monoclinic TaMo₃Si₂Ge₆ (No. 6), neutral Ta-on-Mo antisite (Ta_{Mo}) (next to 5 Ge and 4 Si), 24-atom simulation cell, with respect to the elemental phases | PBEsol | formation energy: 0.22 eV
monoclinic ZrTi₂TaN₄ (No. 10), Pb substitutional on Zr (Pb_{Zr}), sublattice concentration 1/4 | r2SCAN-L | density of states within about 0.4 eV of the Fermi level: 0.426 states/eV per atom
cubic V₃Si, Mo substitutional on Si (Mo_{Si}), sublattice concentration 1/8 | r2SCAN | density of states within about 0.4 eV of the Fermi level: 1.053 states/eV per atom
tetragonal MnAu₄Ag (No. 123) | HSEsol (remark: not the ground state) | net magnetic moment: 0.76 μB per atom
tetragonal SrCu₄Ga₄ (No. 87), (100) slab, slab thickness = 8.3 Å | PET-OMat-S (machine-learned potential) | surface energy: 0.83 J/m²
CaMg2Hg3O6 (C2/m) | PBEsol | density: 7.550 g/cm³ | mean distance to the nearest neighbour: 2.023 Å | lattice constant a: 5.744 Å | lattice constant b: 9.961 Å | lattice constant c: 6.331 Å | β of the conventional cell: 107.3 °
rhombohedral Sc₂Hf₂Co₃ (No. 166), (0001) slab, slab thickness = 14.0 Å | r2SCAN | density of states within about 0.2 eV of the Fermi level: 0.383 states/eV per atom
Mg3Zn5O8 (R3m), neutral Zn vacancy (site 2 of 5), 48-atom cell | PBEsol (remark: doubtful: the moment doesn't fit the electron count, so bands are partly filled on this k-mesh) | net spin moment of the cell: 1.891 μB | largest spin moment on one atom: 0.355 μB
trigonal Ta₄Nb₅ (No. 164), Mn substitutional on Ta (Mn_{Ta}) (next to 8 Nb), sublattice concentration 1/16 | PET-OMat-S (machine-learned potential) | substitution energy: 0.12 eV
SrCaZnN2 (I4mm) | HISS | volume: 17.5 Å³ per atom
Ca4Ta4SO13 (Pmma), far pair | LDA (remark: doubtful: it includes the strain energy of another functional's geometry) | interaction energy of the pair (negative for attraction): 0.339 eV
tetragonal KNaNbOF₅ (No. 129), (100) slab, slab thickness = 8.9 Å | HSE06 | calculated band gap: 5.91 eV
BCLi (#194), zinc atom occupying a boron lattice site, 1 in 18 | r2SCAN | lattice constant a: 2.775 Å | lattice constant c: 7.034 Å | mean distance from the doped site to its 3 nearest neighbours: 1.844 Å | change in volume per atom: 3.191 %
TaSe₂, Sb substitutional on Ta (Sb_{Ta}) in a sheet, sublattice concentration 1/12 | PBEsol | substitution energy: 2.77 eV
rhombohedral Hf₅N₄ (No. 166), Ti substitutional on Hf (Ti_{Hf}) (site 1 of 3), sublattice concentration 1/20 | HSE06 | density of states within about 0.4 eV of the Fermi level: 0.363 states/eV per atom
orthorhombic RuRhPtAl₃ (No. 38), (010) slab, slab thickness = 6.2 Å | r2SCAN | work function: 4.87 eV